Simulation summary

Formula & Symmetry & System & Method & Result & experiment \\
\hline
monoclinic Ag$_{2}$Zn$_{2}$TeO$_{6}$ & C2/m, #12 & at 16 GPa & GGA-PBEsol & theoretical density 7.639 g cm⁻³; nearest-neighbor distance averaged over all atoms 2.015 Å; min. Ag–1NN distance 2.278 Å; maximum first-shell bond length around silver 2.278 Å; dilatation ΔV/V -19.02 % & - \\
hexagonal ordered Zr$_{2}$Se$_{0.5}$S$_{0.5}$ & P$\bar{6}$m2, #187 & - & PET-MAD-S 1.6 (machine-learned potential) & B$_{0}$ 105 GPa & - \\
orthorhombic ordered Ge$_{1.5}$Si$_{1.5}$C & Pmm2, #25 & at 1.5 GPa & r²SCAN & maximum first-shell bond length around silicon 2.310 Å; dilatation ΔV/V -1.203 % & - \\
tetragonal MgIn$_{2}$Se$_{4}$ (magnesium indium selenide) & P$\bar{4}$2m, #111 & - & BLYP & V/N 32 Å^3/atom & - \\
InGaS3 & Cmc21 & -1% uniaxial strain along [100] & r2SCAN+D3(BJ) & V/N 22 Å^3/atom & - \\
TiRhAl2 & P4mm & - & HSEsol & D(E) averaged from about 0.2 eV below to about 0.2 eV above E$_{F}$ 0.520 states/eV per atom; Fermi velocity averaged over the Fermi surface 3.784 10⁵ m/s & - \\
tetragonal Ta$_{2}$Si (ditantalum silicide) & I4/mcm, #140 & - & HISS & calculated electronic band gap 0.0 eV & band gap 0 eV (metallic, no gap) \\
LaIn2BiS4 & P2/m & - & PET-OMat-S (machine-learned potential) & V/N 28 Å^3/atom & - \\
orthorhombic YRhC$_{2}$ & Amm2, #38 & +2% uniaxial strain along [010] & r²SCAN & maximum first-shell bond length around rhodium 2.133 Å; avg. transverse strain ε$_{T}$ -0.743 % & - \\
rhombohedral Sc$_{2}$CaSnO$_{6}$ & R3, #146 & - & WC & calculated smallest direct gap 3.743 eV & - \\
orthorhombic BaCaCu$_{4}$Si$_{4}$ & Cmmm, #65 & on the lattice of BaCaAu4Si4 & MACE-MPA-0 (machine-learned potential) & min. optical phonon freq. at Γ (imag. as negative) 29.85 cm⁻¹ & - \\
rhombohedral LaGaF$_{6}$ & R$\bar{3}$, #148 & - & r2SCAN0 & calculated electronic band gap 10.3 eV & - \\